Calculated properties

Formula; Space group; Functional; Result
FeP4O12; P-1; hybrid DFT (HSE06); calculated least direct gap 2.05 eV
Na3CrV2Se6; C2/m; DFT (r2SCAN); calculated band gap 0.07 eV